Computed values

the Al-La compound Al2La (space group Fd-3m) was studied in r2SCAN + defect scattering theory (remark: not checked against measurements; this defect holds the excess only below a site fraction of about 4e-08 at 400 °C), where its residual resistivity per at.% excess La in the dilute limit, with Al vacancies as the compensating defect equals 82.8 micro-ohm cm.